Simulation summary

CaLa2Te3 (space group P-3m1), neutral interstitial La, 24-atom supercell by PBEsol => D(E) averaged from about 0.4 eV below to about 0.4 eV above EF 0.593 states/eV per atom
Ni2AlP (space group P21/c) by HSE06 => D(E) averaged from about 0.4 eV below to about 0.4 eV above EF 0.223 states/eV per atom
Sc2AlSi2 (space group Immm) by PBEsol => D(E) averaged from about 0.4 eV below to about 0.4 eV above EF 0.465 states/eV per atom
Ba2MgAg3Sn4 (space group C222) by HSE06 => D(E) averaged from about 0.4 eV below to about 0.4 eV above EF 0.362 states/eV per atom
Sc2HfN2 (space group R-3m), Y dopant on a Sc site, substitution level 1/14 by PBEsol => D(E) averaged from about 0.4 eV below to about 0.4 eV above EF 0.544 states/eV per atom
Ba5Sn2Bi (space group Fmmm), P dopant on a Bi site, substitution level 1/4 by PBEsol => D(E) averaged from about 0.4 eV below to about 0.4 eV above EF 0.601 states/eV per atom
RuIrO4 (space group Cmmm), neutral vacant Ir site, 24-atom supercell by PBEsol => D(E) averaged from about 0.4 eV below to about 0.4 eV above EF 0.539 states/eV per atom
Rh5Ga2Ge (space group Pbam) by HSE06 => D(E) averaged from about 0.4 eV below to about 0.4 eV above EF 0.367 states/eV per atom